Calculations on TiTa$_3$N$_4$ [Pm$\bar{3}$m] with r2SCAN, for the best-conducting or the mean polarisation yield an energy of the lowest plasmon for the best-conducting or the mean polarisation of 4.00 eV.
With r2SCAN, for the best-conducting or the mean polarisation, we obtain for SrLaC$_4$ [P2/c] an energy of the lowest plasmon for the best-conducting or the mean polarisation of 2.02 eV.
Calculations on Sr8MnGe [R3m] (wavelength: 555, thickness: 10) with r2SCAN, for the best-conducting or the mean polarisation (remark: above a zero of ε1 at 0.11 eV that is too damped to count) yield an energy of the lowest plasmon for the best-conducting or the mean polarisation of 4.12 eV.
With r2SCAN+rVV10, for the best-conducting or the mean polarisation, we obtain for AgTe$_3$ [Im$\bar{3}$m] (wavelength: 633, thickness: 10) an energy of the lowest plasmon for the best-conducting or the mean polarisation of 2.89 eV.
With r2SCAN, for the best-conducting or the mean polarisation, we obtain for Pt$_2$Ga$_3$Ge [Pnma] (remark: above a zero of ε1 at 5.60 eV that is too damped to count) an energy of the lowest plasmon for the best-conducting or the mean polarisation of 15.64 eV.
With r2SCAN, for the best-conducting or the mean polarisation, we obtain for Ac$_4$GeS$_3$ [I4/mmm] (remark: above a zero of ε1 at 1.54 eV that is too damped to count) an energy of the lowest plasmon for the best-conducting or the mean polarisation of 12.15 eV.
Calculations on Mg$_2$SiB$_6$ [P6/mmm] with r2SCAN, for the best-conducting or the mean polarisation yield an energy of the lowest plasmon for the best-conducting or the mean polarisation of 3.39 eV.
With r2SCAN, for the best-conducting or the mean polarisation, we obtain for K20NaGe5O4 [F-43m] (remark: above a zero of ε1 at 2.15 eV that is too damped to count) an energy of the lowest plasmon for the best-conducting or the mean polarisation of 3.74 eV.